Simulation summary

HSE06 gives a (100) film of Ni2AuGa (about 9 Å thick (on the ordered crystal's own axes)) a density of states within about 0.2 eV of the Fermi level of 0.385 states/eV per atom. r²SCAN+rVV10 gives Mg7AgSi4 in No. 2 (dopants close together) (remark: doubtful: it includes the strain energy of another functional's geometry) an interaction energy of the pair (negative for attraction) of 0.095 eV. r2SCAN predicts that the (100) surface of FeCoPt4Ni2 in I4/mmm (9.5 Å film) has a net magnetic moment of 1.07 μB per atom. HSE06 predicts that Q-phase NaNbO3 has a theoretical widest gap near the Fermi level of 3.831 eV and a theoretical gap between filled and empty levels of 3.831 eV. As measured, it has an optical gap of 3.52 eV (orthorhombic, powder, diffuse reflectance Tauc plot). r2SCAN gives a Sr dopant on a Ba site in Ba2Au3SnSb4 in No. 21 (1 in every 6 substituted) a substitution energy of 0.56 eV. r2SCAN predicts that a neutral Co-on-Ge antisite in Hf4Co7Ge3Si3 in R3m (34-atom cell) (remark: doubtful) has a mean outward shift of the defect site's first shell of neighbours of -0.020 Å and a largest shift of a host atom of 0.155 Å. HSE06 gives ZrAg4 (001) in No. 71 (7.3 Å slab) (remark: doubtful: it includes the strain energy of another functional's geometry) a surface energy of 0.78 J/m². PBEsol+DMFT predicts that AuRhGeS4 in No. 74 has a largest lasting moment of a d shell in the paramagnet of 0.018 μB and a largest instantaneous moment of a d shell of 1.190 μB.